DFT results

crystal & symmetry & functional & inverse range of the screening [Å⁻¹] \\
\hline
perovskite BaSnO$_3$ & - & a fit to the RPA's screening (on r2SCAN's bands) & 1.45 \\
CaAl$_2$Se$_4$ (calcium aluminum selenide) & Cccm & a fit to the RPA's screening (on r2SCAN's bands) & 1.20 \\
α-Li$_3$AlH$_6$ & - & a fit to the RPA's screening (on r2SCAN's bands) & 1.17 \\
LuI3 & R-3 & a fit to the RPA's screening (on r2SCAN's bands) & 1.17 \\